Simulation summary

r²SCAN+rVV10 predicts that GdV3O9 [P21/m] has a ΔHf of -2.8 eV per atom.

HSEsol gives CsHgSbSe3 [Cmc21] a ΔHf of -0.6 eV per atom.

r²SCAN+rVV10 predicts that TcIr8 [I4/mmm] has a ΔHf of -0.1 eV per atom.

HSE gives Tl2Ti4(NO4)(PO4)5 [C2] a ΔHf of -2.3 eV per atom.

r²SCAN gives CsInF3 [Fm-3m] a ΔHf of -2.7 eV per atom.

GGA-PBEsol predicts that K7Ca8Bi8MgCl48 [P1] has a ΔHf of -1.7 eV per atom.

r²SCAN predicts that NaGaTe2 [I4/mcm] has a ΔHf of -0.7 eV per atom.

r²SCANh predicts that PbMg7Zn4O12 [P3m1] has a ΔHf of -2.2 eV per atom.